First-principles data

transition-state theory on r2SCAN+rVV10 predicts that the reaction O-Sn(tBu)(NMe2)2* + H2O → O-Sn(tBu)(NMe2)(OH)* + HNMe2 (co-reactant's ligand exchange; following O-H* + Sn(tBu)(NMe2)3 → O-Sn(tBu)(NMe2)2* + HNMe2; the grafted Sn is bonded to one O of the surface) on α-cristobalite SiO2(101) at a hydroxyl coverage of 4.9 nm⁻² (one OH per silanol Si) (simulation box cross-sectional area: 1.63 nm2) (remark: this method missed its lab check on barriers; the products lie above the transition state) has a log10 of the rate constant (s⁻¹) for reaction from the adsorbed state at 100 °C of 9.2, a log10 of the rate constant (s⁻¹) for reaction from the adsorbed state at 200 °C of 9.8, a log10 of the rate constant (s⁻¹) for reaction from the adsorbed state at 300 °C of 10.1 and a log10 of the rate constant (s⁻¹) for reaction from the adsorbed state at 400 °C of 10.3.
LC-ωPBE-D3(BJ)/SMD//B3LYP-D4 predicts that the cleavage of the Si–N bond in the silicon nitride model cluster Si(NH2)2F-NHSiH3 by aqueous HF2⁻ in the presence of NH4⁺ (reactants plus 3 explicit H2O, preformed etchant complex conc. 1 M, associative mechanism, alt. to lowest path found) (remark: this method missed its lab check; ωB97M-V's Si-N barriers are far below those from measured etch rates) has a maximum Gibbs energy rise from the reactants or any minimum to a later transition state at 25 °C of 60.0 kJ mol⁻¹.
r2SCAN predicts that Ga-site Be adjacent to a missing N atom in wurtzite GaN (P63mc) (charge +2, Cs symmetry, local vibrational mode: the 3rd highest of 5, in a phonon gap) has a fraction of the mode's kinetic energy localized on the defect's Be atom of 0.47, a proportion of the vibrational mode's kinetic energy carried by an N neighbour 1.69 Å away from the Be of the defect (greater share of 2 such neighbours) of 0.13, a fractional contribution to the mode's kinetic energy from the smaller contributor of 2 nitrogen atoms 1.69 Å from the defect's beryllium of 0.12, a mode kinetic energy fraction on N at 1.71 Å from the defect's Be of 0.07 and an angle between the c axis and the displacement of the defect Be atom of 70 °.
r2SCAN predicts that an O atom (bonded to 2 In and 1 Ga; to 3 In and 1 Ga without the defect; 2.62 Å from the defect) at two interstitial H from a split H2 (charge 0; as one H on metal and a hydroxyl; the metals nearest to either H are In at 1.8 Å, In at 2.6 Å, In at 2.6 Å, In at 2.6 Å and In at 2.7 Å) in amorphous multicomponent oxide with In, Ga and Zn cations in a mole ratio of 4:1:1 (remark: such values missed their lab check; a learned potential made the glass) has a ¹⁷O quadrupolar coupling constant C_Q of 3.77 MHz and an asymmetry parameter η of the electric field gradient tensor of 0.29.
transition-state theory on r2SCAN+rVV10 predicts that a lone Co adatom on the Ru-alloyed Al(111) surface, with Ru in 25% of top-layer sites (remark: not checked against measurements; a lower site may have been missed; the adatom is metastable, as it's lower once it enters or rearranges the surface; functionals disagree on its spin; the added element's arrangement is assumed; the prefactor is assumed, and may be tenfold off; only a scale, as the barrier is under 3 kT) has an adatom-surface atom exchange rate per path at 100 °C of 5.7e+11 s⁻¹, an adatom-surface atom exchange rate per path at 250 °C of 1.7e+12 s⁻¹ and an adatom-surface atom exchange rate per path at 400 °C of 3.3e+12 s⁻¹.
rev-vdW-DF2//r2SCAN+rVV10 gives the reaction Si-H* + Ni(acac)2 → Si-Ni(acac)* + Hacac (ligand exchange on a hydrogen-ended surface) on Si(100) (2×1) surface with two H per dimer, one on each dimer atom (slab model with a 1.18 nm² lateral cell) (remark: not checked against measurements) an energetic span δE, max(Ej − Ei) with state j after state i, desorption included of 1.14 eV.
PBEsol predicts that the band of the O-H stretch of OH bonded to Hf and two Zr (one mode per cell) at the reacting site after the step O-H* + HfCl4 → O-HfCl3* + HCl on hydroxylated m-ZrO2(001) with 7.5 bridging OH/nm² (computational cell 1.1 nm² in area) (remark: not checked against measurements; the product may have lower forms; rough, from few k-points) has an infrared intensity per cell, sum of the two in-plane polarizations of 250 km/mol.
LAK with a full core hole on r2SCAN geometries gives an O atom (neighbours Ga at 1.91 Å (which has 3 O), Zn at 2.00 Å (4 O), Zn at 2.00 Å (4 O), Zn at 2.17 Å (4 O); 2.48 Å from the defect) at an O vacancy (charge 0; the missing O was bonded to 1 Ga and 3 Zn; nearest metals Ga at 1.4 Å, Zn at 1.7 Å, Zn at 2.0 Å, Zn at 2.3 Å and Zn at 3.4 Å) in amorphous Ga-Zn oxide (Ga:Zn = 1:5) (remark: such values missed their lab check; a learned potential made the glass) a change in oxygen K-edge X-ray absorption onset energy from that of the same atom without the defect of -0.32 eV and an O K-edge XAS centroid shift vs. the same atom in the defect-free structure of -0.28 eV.
r2SCAN on r2SCAN+rVV10 geometries gives a surface N atom (bonded to 5 Ti, and to Si of the adsorbate; 0.2 Å above the adsorbate-free surface's top heavy atom) beside the adsorbed product of the step Si2H6 → SiH3* + SiH3* on bare TiN(100) (coverage 0.86 per nm²) (remark: the product may have lower forms) an initial-state Bader charge of N (no core hole) of -2.11 e and a Bader charge on core-ionised N, counting the hole's positive charge of -1.68 e.
r2SCAN ΔSCF on r2SCAN+rVV10 geometries gives a surface Al atom (bonded to 3 N, and to O of the adsorbate; 0.1 Å above the adsorbate-free surface's top heavy atom) beside intact adsorbed hexafluoroacetylacetone (enol) on clean AlN(10-10) (adsorbate coverage of 1.08 per nm²) (remark: its lab check passed, but had no case like this; at best metastable, as a reacted form is lower) a ΔEB(Al 2p3/2) relative to the substrate line of 1.07 eV, an Al 2p3/2 core-level shift excluding final-state screening, relative to the same line of the substrate of 0.82 eV and a final-state contribution to the Al 2p3/2 core-level shift relative to the substrate peak of 0.25 eV.
harmonic transition-state theory on r2SCAN+rVV10//rev-vdW-DF2 gives the reaction Al(C2H5)3* → Al(C2H5)2* + C2H5* on Al-terminated γ-TiAl(110) precovered with 2.9 CH3CH(CH3)O per nm² (slab area 1.37 × 10⁻¹⁴ cm² per cell) (remark: the same calculation in rev-vdW-DF2 missed its lab check on clean surfaces' barriers; the saddle has no imaginary mode on a rigid slab; any barrier to entering the layer is left out; the slab's lower magnetic state isn't used; may be too fast, as any rise to the separated fragments isn't counted) a log10 of the reactive sticking probability at 300 °C, assuming no blocking by the layer of 0.0.
ωB97M-V/SMD//B3LYP-D4 gives the GeF3-NHGe(OH)3 + HF reaction in water (Ge–N cleavage, cluster model of an oxidized Ge nitride surface) (explicit solvation by 3 further H2O, 1 mol dm⁻³ etchant, by an associative mechanism) (remark: this method missed its lab check) a relative electronic energy of the pre-reactive complex (separated reactants set to zero) of -39.8 kJ mol⁻¹, a ΔEel(separated reactants → TS1, Ge–O formation + H transfer) of -32.8 kJ mol⁻¹, a ΔE_elec of the first intermediate (adduct) vs. separated reactants of -76.5 kJ mol⁻¹, a ΔE_elec of the H-transfer transition state TS2 vs. separated reactants of -58.7 kJ mol⁻¹, a relative electronic energy of the second intermediate (adduct, separated reactants set to zero) of -60.9 kJ mol⁻¹ and an E_rel of TS3 (2 H transfers, electronic energy, zero at isolated reactants) of -58.6 kJ mol⁻¹.
r2SCAN gives a free-standing [2-1-10] nanowire (d = 1.08 nm) of Ni2Al3 (P-3m1) (longitudinal transport at 300 K, one 27-atom Al16Ni11 unit per period) (remark: not checked against measurements) a ballistic conductance of 6.14 G₀, a ballistic Landauer conductance per cross-sectional area G/A of 0.523 ×10¹⁵ S/m², a (G_bal/A)/(G_bal/A)_bulk of 0.919 and a conductivity normalised by its bulk value at the same constant τ of 0.547.
PBEsol on HSE06 geometries gives Si-site B adjacent to Si-site Mg in β-Si3N4 (charge 0, spin 1/2, about C1 symmetry, nucleus: Si with 4 N at 1.70 to 1.85 Å, 1.85 Å from the atom with the most spin) (remark: the isotropic part lacks core polarization) a ²⁹Si isotropic hyperfine coupling constant of 18.3 MHz and a ²⁹Si anisotropic HFCC A_aniso (A∥ = A_iso + 2A_aniso) of 0.54 MHz.
r2SCAN on HSE06 geometries gives Zn-site Ag adjacent to Zn-site Li in wurtzite ZnO (charge -1, spin 1/2, about Cs symmetry, nucleus: O with 3 Zn at 1.94 to 1.95 Å and 1 Ag at 2.31 Å, 2.31 Å from the atom with the most spin, mean of 2 alike) (remark: the sign means little, as η is near 1) a ¹⁷O CQ of 1.06 MHz.
HSE06 on r2SCAN+rVV10 geometries gives wurtzite Al0.75Sc0.25N with Ca on 4.17% of the cation sites and O on 4.17% of the anion sites (zero stress, single Al34Sc12Ca2N46O2 SQS, homogeneous polarization switching via the nonpolar h-BN-like phase) (remark: not checked against measurements) a ΔEsw (switching barrier) of 124.0 meV per formula unit.
r2SCAN+rVV10//rev-vdW-DF2 predicts that the reaction 73/5 CuAl(s) + Cu(P(CH3)3)(acac)(g) → 26/15 Cu9Al4(s) + 2/3 Al2O3(s) + 4/3 Al4C3(s) + AlP(s) + 4 CH4(g) (acac: acetylacetonate) (remark: this method missed its lab check, putting depositions too far uphill) has a reaction energy (electronic) of -11.51 eV, a Gibbs free energy of reaction at 200 °C and 1 bar partial pressure of each gas of -13.02 eV, a Gibbs free energy of reaction at 300 °C and 1 bar partial pressure of each gas of -13.25 eV and a Gibbs free energy of reaction at 400 °C and 1 bar partial pressure of each gas of -13.50 eV.
r2SCAN gives Ge-site Hf adjacent to Ge-site Si in quartz-type GeO2 (charge 0, C1 symmetry, local vibrational mode: the 5th highest of 9, in a phonon gap) a fractional contribution of a nearby germanium atom to the kinetic energy of the mode (2nd highest of 3 such contributions) of 0.03, a fraction of the mode's kinetic energy on a nearby Ge atom (3rd largest contribution among 3 such atoms) of 0.03 and an angle between the c axis and the displacement of the defect Si atom of 86 °.
transition-state theory on HSE06-D3(BJ)//r2SCAN+rVV10 gives the reaction SiH2Br2(g) → SiH2Br* + Br* (dissociative adsorption) at two bonded surface atoms (bare Ge and bare Ge) on otherwise H-covered Ge(110) (1.36 nm² cell) (remark: r2SCAN+rVV10 missed its lab check on barriers) a decadic logarithm of the rate per available site in 1/s, from the gas phase over the barrier, at 1 Torr and 300 °C of 2.9, a decadic logarithm of the rate per available site in 1/s, from the gas phase over the barrier, at 1 Torr and 400 °C of 2.5, a decadic logarithm of the rate per available site in 1/s, from the gas phase over the barrier, at 1 Torr and 500 °C of 2.3, a log10 of the rate constant in s⁻¹ from the adsorbed state at 300 °C of 9.6, a log10 of the rate constant in s⁻¹ from the adsorbed state at 400 °C of 10.0 and a log10 of the rate constant in s⁻¹ from the adsorbed state at 500 °C of 10.2.
HSE06 predicts that Y on Zr's site next to a vacancy of O in HfZrO4 (Pc) (an ordered alloy, in its lowest form at each charge) (remark: the supercell may bias an open shell's anisotropy; not checked against measurements) has a change in defect formation energy at -1.5% volumetric strain under hydrostatic deformation, charge state +2, Fermi level at the VBM of 107 meV, a change in defect formation energy at +1.5% volumetric strain under hydrostatic deformation, charge state +2, Fermi level at the VBM of -117 meV, a change in defect formation energy at -2% biaxial strain in the (001) plane for charge state +2, with the Fermi level at the VBM of 79 meV, a change in defect formation energy at +2% biaxial strain in the (001) plane for charge state +2, with the Fermi level at the VBM of -124 meV, a ΔE^f (q = +2, EF = Ev, σ ∥ [100], ε = -1%) of -10 meV and a ΔE^f (q = +2, EF = Ev, σ ∥ [100], ε = +1%) of 2 meV.
PBEsol on rescaled r2SCAN geometries gives a free-standing 3.11 nm thick (110) film of CuAl2 (I4/mcm) (29 atomic layers, both faces Al-terminated and cut 1.35 Å above the next Al layer, with 4.9 F atoms/nm² adsorbed in an ordered layer on the top face, 300 K, current along [001]) (remark: not checked against measurements) a ballistic conductance per unit width G/W of 27.8 G₀/nm, a ballistic Landauer conductance per cross-sectional area G/A of 0.691 ×10¹⁵ S/m², a (G_bal/A)/(G_bal/A)_bulk of 0.605, a conductivity normalised by its bulk value at the same constant τ of 0.455 and a ballistic conductance normalised by that of the bare film for the same transport direction of 0.764.
r2SCAN + transition-state theory with a kT/h prefactor predicts that an O vacancy near the interface of SiO2 on polar 4H-SiC surfaces (3.1 Å into the amorphous SiO2 from interface 1, the Si face, (0001), of 4H-SiC against SiO2, total charge 0, reaction: Si-Si + NH3 → Si-NH2 + H-Si) (remark: one path at one site in one model; the bonds that change differ from those named; an end point may not be fully relaxed; the reactants have a lower arrangement; not checked against measurements) has a log10 kf (kf in s⁻¹, ZPE-corrected) at 125 °C of -0.5 and a log10 kf (kf in s⁻¹, ZPE-corrected) at 400 °C of 5.2.
HSE06-D3//r2SCAN+rVV10 gives HNMe2 adsorbed on fluorinated α-Al2O3(1-102), with 8.2 terminal F and 8.2 bridging F per nm² (non-dissociative adsorption, θ = 0.82 nm⁻²) (remark: not checked against measurements; the surface is metastable, as it has a lower form; a bond of the surface opens) an adsorption energy, defined as E(adsorbate/surface) − E(surface) − E(free adsorbate) of -2.21 eV.
r2SCAN gives an O atom (bonded to 1 In and 2 Ga; 3.85 Å from the defect) at an O vacancy holding one H (charge -1; as H on metal; the missing O was bonded to 4 In; nearest metals In at 2.1 Å, In at 2.2 Å, In at 2.3 Å, In at 2.4 Å and Ga at 2.7 Å) in non-crystalline In-Ga oxide of metal composition In:Ga = 2:1 (remark: such values missed their lab check; a learned potential made the glass; it may ionize in a larger cell; metals trap two of the electrons, and in HSE06 such forms are almost never as stable as charge +1) a ¹⁷O quadrupolar coupling constant C_Q of 4.63 MHz and an asymmetry parameter η of the electric field gradient tensor of 0.15.
r2SCAN on r2SCAN+rVV10 geometries predicts that the reaction S-S + HCl → S-Cl + H-S of one molecule with one S-S bond in amorphous GeS2 (lowest found in a search over such bonds) (remark: the same calculation in r2SCAN+rVV10 missed its lab check on reaction energies; a learned potential made the glass) has a ΔrE relative to the infinitely separated molecule and glass, negative if exoergic of -0.08 eV.
r2SCAN + one-dimensional multiphonon theory with HSE06 coupling gives Hf-site W adjacent to a H interstitial in monoclinic HfO2 (total spin moment of 1 μB in the -2 charge state and 0 μB in the -3 charge state) (remark: such values missed their lab check badly, and real capture can be far faster) an electron-capture cross section of the -2 charge state at 300 K, direct multiphonon process of 3.8e-20 cm².
r2SCAN+rVV10 gives the reaction Al-O + H2S → Al-SH + H-O of one molecule with one Al-O bond in amorphous-phase LaAlO3 (at one 1.8 Å bond picked for a low transition state and for a low product, with the attacked Al bonded to 4 O, and the leaving O to 1 Al and 2 La at angles of 105° and 107° to the bond) (remark: a learned potential made the glass; other bonds change too; the molecule falls apart with no barrier; the attacked bond doesn't fully break; includes a lasting rearrangement of the glass) a ΔE_ZPE for the reaction (starting from the free gas and the empty glass) of 0.16 eV.
ωB97X-D3(BJ) predicts that the gas-phase OA reaction Rh(C2H4)(acac) + HBr → RhH(C2H4)(acac)Br (acac: acetylacetonate) has an entropy of reaction at 298 K and 1 bar of -148.9 J/(mol K) and a zero-point energy correction to the reaction enthalpy of 11.7 kJ mol⁻¹.
transition-state theory with Eckart tunneling on ωB97M-V//ωB97X-D3(BJ) predicts that the gas-phase oxidative addition Pt(acac)2 + N2H4 → Pt(acac)2(NH2)2 (acac: acetylacetonate) (remark: this method missed its lab check on rates; spin-contaminated; may be far slower at low pressure) has a log10 k_HPL at 100 °C (k in cm³/molecule/s) of -47.6, a log10 k_HPL at 200 °C (k in cm³/molecule/s) of -40.4, a log10 k_HPL at 300 °C (k in cm³/molecule/s) of -35.7 and a log10 k_HPL at 400 °C (k in cm³/molecule/s) of -32.3.
r2SCAN gives Ti-site La in Ti5Si3 (P63/mcm) (lowest-energy inequivalent site, rich limits bounded by the elemental phases or spontaneous vacancy formation, competing compounds not considered) (remark: not checked against measurements) a solution energy of La under Ti-rich conditions, relative to bulk La of 2.52 eV and a solution energy of La under Si-rich conditions, relative to bulk La of 1.21 eV.
PBEsol on r2SCAN geometries gives interstitial Zr in amorphous W39Si23N38 (relaxation started from the biggest holes in the network, averaged over sites) (remark: the same calculation in r2SCAN missed its lab check; a learned potential made the glass; the glass settled further at some sites; single hops understate the barrier to diffusion) a min Em (single hop) of 2.07 eV and a saddle-point energy of the lowest-barrier hop relative to bulk Zr of -0.17 eV.
r2SCAN gives a Ga atom (neighbours O at 1.86, 1.96, 1.97, 1.97 and 2.01 Å; nearest metal Ga at 3.04 Å; 4.2 Å from the defect) at an O vacancy holding one H (charge 0; as H on metal; the missing O was bonded to 4 Ga; nearest metals Ga at 1.7 Å, Ga at 2.2 Å, Ga at 2.2 Å, Ga at 2.3 Å and Ga at 3.4 Å) in amorphous Ga2O3 (remark: a learned potential made the glass; this form is never the stable one in HSE06) a s-orbital spin population in the atom's PAW sphere of 0.005 electrons, a spin-up minus spin-down p occupancy of the atom's PAW sphere of 0.003 electrons and a d component of the site-projected spin magnetisation (PAW sphere) of 0.001 electrons.